Calculated properties

Compound & Symmetry & System & Theory & Result \\
\hline
quadruple perovskite Fe4Cu3DyO12 & - & 300 K & r2SCAN+U & frequency ω at which the normalized cumulative κ$_L$ of 100 nm grains reaches 50% 121 cm⁻¹; frequency ω at which the normalized cumulative κ$_L$ of 100 nm grains reaches 90% 466 cm⁻¹ \\
α-cristobalite SiO$_2$ & P4$_1$2$_1$2, #92 & temperature: 300 K & DFT (r2SCAN) & frequency ω at which the normalized cumulative κ$_L$ of 100 nm grains reaches 50% 104 cm⁻¹; frequency ω at which the normalized cumulative κ$_L$ of 100 nm grains reaches 90% 417 cm⁻¹ \\
Ca4Al6O12S & I-43m & at 300 K & DFT (r2SCAN) & frequency ω at which the normalized cumulative κ$_L$ of 100 nm grains reaches 50% 99 cm⁻¹; frequency ω at which the normalized cumulative κ$_L$ of 100 nm grains reaches 90% 364 cm⁻¹ \\
monoclinic B2 Na2 O7 Y2 & P2$_1$/c, #14 & temperature: 300 K & DFT (r2SCAN) & frequency ω at which the normalized cumulative κ$_L$ of 100 nm grains reaches 50% 61 cm⁻¹ \\
K2ScSi4O10F & I4/m & at 300 K & DFT (r2SCAN) & frequency ω at which the normalized cumulative κ$_L$ of 100 nm grains reaches 50% 107 cm⁻¹ \\